At the rev-vdW-DF2 level, monoclinic Nb₆SnWS₁₆ (Pm, No. 6) shows a mixing enthalpy with respect to R3m Nb₃WS₈ and R3m Nb₃SnS₈ of 35.71 meV per atom.